Simulation summary

When a vacant Si site near the interface between a pseudomorphic Si₀.₅Ge₀.₅ layer and its Si(001) substrate (7.7 Å into the Si0.5Ge0.5 from interface 1, at a site bonded to 2 Ge + 2 Si) is calculated with hybrid DFT (HSE06) (remark: one site in one model; this method missed its lab check), the vertical charge transition level above the Si₀.₅Ge₀.₅ VBM (charge 0 → -1) is 0.54 eV, the Franck-Condon shift in the final state of the 0 → -1 charge transition is 0.14 eV, the vertical charge transition level above the Si₀.₅Ge₀.₅ VBM (charge -1 → 0) is 0.25 eV, the Franck-Condon shift in the final state of the -1 → 0 charge transition is 0.14 eV and the offset ΔQ of the potential energy minima in the configuration coordinate diagram, 0/-1 is 2.8 amu^½ Å. When near-interface V_O, SiO₂ on Si-strained Si₀.₅Ge₀.₅(001) (0.7 Å into the amorphous SiO2 from interface 2, at a site bonded to 2 Si) is calculated with hybrid DFT (HSE06) (remark: one site in one model; one charge is only metastable; this method missed its lab check; includes rebonding), the vertical charge transition level above the Si₀.₅Ge₀.₅ VBM (charge +1 → 0) is 0.72 eV, the Franck-Condon shift in the final state of the +1 → 0 charge transition is 2.74 eV and the offset ΔQ of the potential energy minima in the configuration coordinate diagram, +1/0 is 11.3 amu^½ Å.